HSE run on monoclinic HfO₂ (space group P2₁/c), H–N defect pair (Hᵢ–Nᵢ), charge +1, spin 1/2, about C1 symmetry, nucleus: Hf with 7 O at 2.03 to 2.30 Å and 1 N at 2.86 Å, 2.86 Å from the atom with the most spin (remark: this charge is never the stable one; the isotropic part lacks core polarization) finished: smallest-magnitude principal value of the ¹⁷⁷Hf hyperfine tensor = 12.4 MHz, intermediate-magnitude principal value of the ¹⁷⁷Hf hyperfine tensor = 12.9 MHz, hafnium-177 hyperfine interaction tensor eigenvalue farthest from zero = 17.1 MHz